First-principles data

Task: estimate the HSE06 result for h-tungsten trioxide (P6/mmm, #191) (under biaxial strain of +2% in the (11-20) plane, other dimensions fixed).
Answer: mean nearest-neighbour distance 1.915 Å, minimum distance from W to its nearest neighbors 1.897 Å and longest W bond length in the first coordination shell 1.933 Å

Task: estimate the r2SCAN result for LaCo2Ga (P6_3/mmc, #194) (using the LaPd2Ga cell parameters).
Answer: mean nearest-neighbour distance 2.563 Å and average distance from the Co site to its 11 nearest neighbors 2.974 Å

Task: estimate the HSE06 result for SrCu2O2 (I41/amd) (+1.5% biaxial strain in the (110) plane, other dimensions held).
Answer: mean nearest-neighbour distance 1.986 Å, minimum distance from Sr to its nearest neighbors 2.508 Å and longest Sr bond length in the first coordination shell 2.770 Å

Task: estimate the PBEsol result for CsKUBr6 (F-43m, #216) (under biaxial strain of +1.5% in the (111) plane, other dimensions fixed).
Answer: mean nearest-neighbour distance 2.995 Å, minimum distance from K to its nearest neighbors 3.850 Å and longest K bond length in the first coordination shell 3.905 Å

Q: What does r2SCAN give for Cd3Zn2Se2Te3 (R3m) (+6.75% shear strain between [1-100] and [0001])?
A: The mean nearest-neighbour distance is 2.629 Å, the minimum distance from Zn to its nearest neighbors is 2.455 Å and the longest Zn bond length in the first coordination shell is 2.694 Å.

Q: What does HSE06 give for rhombohedral aluminum carbide (under +1.12% shear between [0001] and [11-20])?
A: The mean nearest-neighbour distance is 1.959 Å, the minimum distance from C to its nearest neighbors is 1.913 Å and the longest C bond length in the first coordination shell is 2.172 Å.

Q: What does r2SCAN give for InGa2AlAs4 (Pm) (+1.5% uniaxial strain along [100], other dimensions held)?
A: The mean nearest-neighbour distance is 2.485 Å, the minimum distance from Ga to its nearest neighbors is 2.445 Å and the longest Ga bond length in the first coordination shell is 2.529 Å.

Q: What does PBEsol give for MnFe3Ni12 (P4/mmm, #123) (under uniaxial strain of +1% in the [110] direction, other dimensions fixed)?
A: The mean nearest-neighbour distance is 2.464 Å, the minimum distance from Ni to its nearest neighbors is 2.454 Å and the longest Ni bond length in the first coordination shell is 2.503 Å.

Task: estimate the PBEsol result for iron (Fe) (Fm-3m, #225) (under +1.2% shear between [001] and [110]).
Answer: mean nearest-neighbour distance 2.396 Å, minimum distance from Fe to its nearest neighbors 2.396 Å and longest Fe bond length in the first coordination shell 2.417 Å

Task: estimate the r2SCAN result for K2Li4SbAs (Pmm2, #25) (under biaxial strain of +2.25% in the (001) plane, other dimensions fixed).
Answer: mean nearest-neighbour distance 2.821 Å, minimum distance from K to its nearest neighbors 3.391 Å and longest K bond length in the first coordination shell 3.851 Å

Task: estimate the r2SCAN result for Pt7Al (Fm-3m) (+3% uniaxial strain along [111], other dimensions held).
Answer: mean nearest-neighbour distance 2.771 Å, minimum distance from Pt to its nearest neighbors 2.771 Å and longest Pt bond length in the first coordination shell 2.827 Å

Task: estimate the r2SCAN result for Al4NP2As (P3m1, #156) (using the Ga4NP2As cell parameters).
Answer: mean nearest-neighbour distance 2.210 Å and average distance from the Al site to its first coordination shell 2.291 Å

Task: estimate the PBEsol result for PdNi5 (C2/m, #12) (using the FeNi5 cell parameters).
Answer: mean nearest-neighbour distance 2.406 Å and average distance from the Pd site to its 12 nearest neighbors 2.493 Å

Q: What does r2SCAN give for MgAl2P2 (P6_3/mmc, #194) (using the MgIn2P2 cell parameters)?
A: The mean nearest-neighbour distance is 2.587 Å and the average distance from the Al site to its 4 nearest neighbors is 2.563 Å.

Q: What does r2SCAN give for ZrFe2Sn (Fm-3m) (on the lattice of ZrRu2Sn)?
A: The mean nearest-neighbour distance is 2.788 Å and the average distance from the Fe site to its 8 nearest neighbors is 2.788 Å.

Task: estimate the PBEsol result for TbPtC2 (Amm2, #38) (under uniaxial strain of +2% in the [100] direction, other dimensions fixed).
Answer: mean nearest-neighbour distance 1.888 Å, minimum distance from C to its nearest neighbors 1.372 Å and longest C bond length in the first coordination shell 1.372 Å